Computed values

## amorphous InGaZnO4, O atom (bonded to 1 In, 1 Ga and 1 Zn; 2.70 Å from the defect) at an O vacancy holding one H (charge +1; as H on metal; the missing O was bonded to 3 In and 1 Ga; nearest metals In at 1.9 Å, In at 2.1 Å, Ga at 2.4 Å, In at 2.4 Å and Ga at 3.3 Å)
r2SCAN results
remark: such values missed their lab check; a learned potential made the glass; includes a lasting rearrangement of the glass; the sign means little, as η is near 1
¹⁷O C_Q: 4.72 MHz
quadrupole asymmetry parameter η: 0.91